Pb₂TiZrO₆ (P4/mmm)
functional: rVV10
calculated lowest direct band-gap energy E_dir: 2.232 eV